We ran r2SCAN meta-GGA on the H interstitial in theta-Al2O3 (in its lowest form at each charge) (remark: not checked against measurements) and found that its (−/+) defect level above the top of the valence band is 3.46 eV, its rate of change with pressure of E_T − E_V for the (+1/-1) level is 10 meV/GPa and its linear pressure coefficient of E_CBM − ε(+1/-1) is 35 meV/GPa.
When an extra Al atom in silicon-rich hydrogenated amorphous silicon nitride (SiN:H) with 13% H (mean over cells' lowest sites) is calculated with PBEsol on r²SCAN geometries (remark: not checked against measurements; the glass is a bond-switching model; a charge between them is left out, as it didn't stay on the guest; inside a band), the (+/3+) defect level above the top of the valence band is -0.36 eV.
When Co-for-W substitution in a freestanding 2H-phase WSe2 monolayer is calculated with rev-vdW-DF2 (remark: such values missed their lab check), the (2−/−) defect level above the top of the valence band is 1.96 eV, the (2−/−) defect level below the bottom of the conduction band is -0.36 eV and the Fermi-level position of the -1/-2 charge-state transition, with the vacuum level as zero is -3.36 eV.
We ran r²SCAN+rVV10 on interstitial vanadium inside the layer in free-standing monolayer 2H-MoTe2 (remark: such values missed their lab check) and found that its (2−/−) defect level above the top of the valence band is 1.75 eV, its (2−/−) defect level below the bottom of the conduction band is -0.58 eV and its Fermi-level position of the -1/-2 charge-state transition, with the vacuum level as zero is -3.32 eV.
We ran DD-PBE0 on r²SCAN geometries on an extra Ru atom in amorphous Hf2Si2O5N2 (mean over cells' lowest sites) (remark: not checked against measurements; a learned potential made the glass) and found that its (3+/4+) defect level above the top of the valence band is 0.90 eV, its (2+/3+) defect level above the top of the valence band is 1.62 eV, its (+/2+) defect level above the top of the valence band is 2.60 eV, its (0/+) defect level above the top of the valence band is 2.98 eV and its (−/0) defect level above the top of the valence band is 3.55 eV.
When the Cu interstitial in low quartz (SiO2) (net spin 1 μB at charge 0 and 0 μB at charge -1, in a metastable form at charge -1) is calculated with r2SCAN meta-GGA (remark: one charge is never the lowest (negative U); this method missed its lab check), the (−/0) defect level above the top of the valence band is 4.87 eV and the (−/0) defect level below the bottom of the conduction band is 1.74 eV.
We ran r²SCAN+rVV10 on substitutional defect In_Sn in an unsupported SnO sheet one monolayer thick (remark: the carrier is lower when delocalised; an unsure charge correction; such values missed their lab check) and found that its (2−/−) defect level above the top of the valence band is 4.13 eV, its (2−/−) defect level below the bottom of the conduction band is -0.72 eV and its Fermi-level position of the -1/-2 charge-state transition, with the vacuum level as zero is -1.72 eV.
When an adatom of Cl on free-standing monolayer 1T-SnS2 is calculated with r²SCAN+rVV10 (remark: such values missed their lab check), the (−/+) defect level above the top of the valence band is 1.32 eV, the (−/+) defect level below the bottom of the conduction band is 0.63 eV and the Fermi-level position of the +1/-1 charge-state transition, with the vacuum level as zero is -5.79 eV.
We ran DD-RSH-CAM on the B interstitial in B-Ta2O5 (#15) (remark: a lower state may be missing; a less sure level; this method missed its lab check) and found that its (2+/3+) defect level above the top of the valence band is 4.72 eV, its (2+/3+) defect level below the bottom of the conduction band is 0.93 eV, its (+/2+) defect level above the top of the valence band is 5.48 eV and its (+/2+) defect level below the bottom of the conduction band is 0.18 eV.
When substitutional O2 on the Se site in freestanding single-layer 1T-SnSe2 is calculated with rev-vdW-DF2 (remark: the same atoms are lower as another defect; such values missed their lab check), the (0/2+) defect level above the top of the valence band is -0.21 eV, the (0/2+) defect level below the bottom of the conduction band is 0.92 eV and the Fermi-level position of the +2/0 charge-state transition, with the vacuum level as zero is -6.38 eV.
We ran DD-RSH-CAM on Hf on Pb's site in tetragonal PbTiO3 (P4mm) (remark: spin-orbit coupling matters here, and is left out; less sure for a partly filled d or f shell) and found that its (+/2+) defect level above the top of the valence band is 2.67 eV and its (+/2+) defect level below the bottom of the conduction band is 1.21 eV.
When the Ir interstitial in monoclinic HfO2 (net spin 1 μB at charge +2 and 0 μB at charge +1) is calculated with DD-r²SCAN, the (+/2+) defect level above the top of the valence band is 2.85 eV and the (+/2+) defect level below the bottom of the conduction band is 3.73 eV.
We ran DD-r²SCAN on Cu on B's site in BN (F-43m) (in its lowest form at each charge) (remark: not checked against measurements) and found that its (2−/−) defect level above the top of the valence band is 4.26 eV, its rate of change with pressure of E_T − E_V for the (-1/-2) level is 5 meV/GPa and its linear pressure coefficient of E_CBM − ε(-1/-2) is -1 meV/GPa.
When a substitutional Cr impurity at the Nb site in ferroelectric LiNbO3 (#161) is calculated with G₀W₀@r²SCAN + r²SCAN relaxation energies (remark: less sure for a partly filled d or f shell; a charge may not be stable; the host's gap is unsure; not converged with the cell's size; not checked against measurements), the (0/+) defect level above the top of the valence band is 2.29 eV.
We ran r²SCAN with HSE06 band edges on the K interstitial in 3C-SiC (remark: a lower state may be missing) and found that its (0/+) defect level above the top of the valence band is 2.09 eV and its (0/+) defect level below the bottom of the conduction band is 0.14 eV.
We ran DD-RSH-CAM + a hydrogenic model with r²SCAN's band mass on a substitutional Si impurity at the In site in bixbyite In2O3 (on the 8a site with 6 O neighbours at a mean 2.18 Å) (remark: the host's gap may be too wide; this method missed its lab check) and found that its (0/+) defect level above the top of the valence band is 3.65 eV and its (0/+) defect level below the bottom of the conduction band is 0.03 eV.
When a substitutional Zn impurity at the Ge site in α-GeSe (#62) is calculated with r²SCAN+rVV10 with HSE06 band edges (remark: a charge may not be stable), the (2−/0) defect level above the top of the valence band is 1.16 eV and the (2−/0) defect level below the bottom of the conduction band is 0.20 eV.
We ran r²SCAN+rVV10 on an in-layer sulfur interstitial in freestanding single-layer 2H-WS2 biaxially stretched by 4% (remark: the same atoms are lower as another defect; such values missed their lab check) and found that its (0/+) defect level above the top of the valence band is -0.16 eV, its (0/+) defect level below the bottom of the conduction band is 1.18 eV and its Fermi-level position of the +1/0 charge-state transition, with the vacuum level as zero is -5.85 eV.
When Mn on Zr's site in ZrO2 (Pca21) is calculated with r²SCAN with HSE06 band edges (remark: a charge may not be stable; less sure for a partly filled d or f shell; the host's gap may be too narrow; this method missed its lab check), the (0/+) defect level above the top of the valence band is 0.89 eV and the (0/+) defect level below the bottom of the conduction band is 4.61 eV.
We ran r²SCAN+rVV10 on r²SCAN geometries on an extra Na atom in OSG (SiCOH) with a methyl group on every Si (mean over cells' lowest sites) (remark: not checked against measurements; the glass is a bond-switching model) and found that its (0/+) defect level above the top of the valence band is 5.03 eV.
We ran G₀W₀@r²SCAN + r²SCAN relaxation energies on Sb on Ca's site in CaF2 (Fm-3m) (remark: an unsure finite-size correction; the host's gap may be too narrow; not converged with the cell's size; not checked against measurements) and found that its (3−/2−) defect level above the top of the valence band is 9.28 eV.
When an extra Na atom in organosilicate glass (SiCOH) with two methyl groups to three Si (mean over cells' lowest sites) is calculated with PBEsol on r²SCAN geometries (remark: not checked against measurements; the glass is a bond-switching model; charge or spin leaves the guest in some cells), the (0/+) defect level above the top of the valence band is 5.01 eV.
When B on O's site in MgO (Fm-3m) is calculated with r²SCAN with HSE06 band edges (remark: an unsure finite-size correction; the host's gap may be too narrow), the (4+/5+) defect level above the top of the valence band is 1.14 eV, the (4+/5+) defect level below the bottom of the conduction band is 5.40 eV, the (3+/4+) defect level above the top of the valence band is 1.63 eV, the (3+/4+) defect level below the bottom of the conduction band is 4.91 eV, the (0/3+) defect level above the top of the valence band is 3.35 eV and the (0/3+) defect level below the bottom of the conduction band is 3.19 eV.
When Te on Se's site in free-standing monolayer GaSe is calculated with HSE06 hybrid DFT (remark: the defect holds the carrier little better than the perfect sheet does; the carrier is lower when delocalised; such values missed their lab check), the (−/0) defect level above the top of the valence band is 3.33 eV, the (−/0) defect level below the bottom of the conduction band is -0.48 eV and the Fermi-level position of the 0/-1 charge-state transition, with the vacuum level as zero is -2.98 eV.